[r²SCAN] Zr8GeSi7 [P21/m]: G = 96 GPa, elastic modulus = 236 GPa
[r²SCAN] Heusler TiMnCo2 [Fm-3m]: G = 97 GPa, elastic modulus = 243 GPa
[r²SCAN] La2CoO4 [I4/mmm, No. 139]: G = 57 GPa, elastic modulus = 149 GPa
[r2SCAN+rVV10] chalcopyrite GaAlN2: G = 121 GPa, elastic modulus = 304 GPa
[r²SCAN] VAs2 [I4/mcm, No. 140]: G = 72 GPa, elastic modulus = 176 GPa
[r²SCAN] CsTaO3 [Pbcm, No. 57]: G = 8 GPa, elastic modulus = 22 GPa
[r²SCAN] Sc3Pd20Ge6 [Fm-3m, No. 225]: G = 37 GPa, elastic modulus = 104 GPa
[r²SCAN] Ti6C5 [C2/m, No. 12]: G = 173 GPa, elastic modulus = 408 GPa
[r²SCAN] PaTaC2 [Pnma]: G = 154 GPa, elastic modulus = 385 GPa
[r²SCAN] Pd18P23S13 [P1]: G = 30 GPa, elastic modulus = 77 GPa
[r²SCAN] VFeB6 [Pmn21]: G = 225 GPa, elastic modulus = 531 GPa
[r2SCAN+rVV10] W2Te2SeS [P21, No. 4]: G = 25 GPa, elastic modulus = 64 GPa
[r2SCAN+rVV10] SiO2 [P-1, No. 2]: G = 16 GPa, elastic modulus = 35 GPa [experimental value: SiO2 (amorphous): shear modulus 30 GPa (288 K, fibre), Young's modulus 70 GPa (bulk)]
[r²SCAN] Ti3C2N [P4/nmm, No. 129]: G = 207 GPa, elastic modulus = 497 GPa
[r2SCAN+rVV10] Ba3PtO [Pm-3m]: G = 14 GPa, elastic modulus = 37 GPa
[r²SCAN] MgNi3B2 [P6222]: G = 97 GPa, elastic modulus = 252 GPa
[r²SCAN] Sc2AuGa [Fm-3m, No. 225]: G = 41 GPa, elastic modulus = 108 GPa
[r2SCAN+D4] LaHgSb [Cmcm]: G = 19 GPa, elastic modulus = 49 GPa
[r²SCAN] Sc6Hf4C8Bi [P2/m, No. 10]: G = 96 GPa, elastic modulus = 235 GPa
[r²SCAN] RePt [P-6m2, No. 187]: G = 142 GPa, elastic modulus = 376 GPa
[r²SCAN] Hf4CN2 [C2/m]: G = 136 GPa, elastic modulus = 339 GPa
[r²SCAN] BaTb2O4 [Pnma]: G = 62 GPa, elastic modulus = 161 GPa
[r²SCAN] Pd3Pb3Bi4 [Cmcm, No. 63]: G = 11 GPa, elastic modulus = 31 GPa
[r2SCAN+rVV10] InHf2S4 [P2/m]: G = 26 GPa, elastic modulus = 63 GPa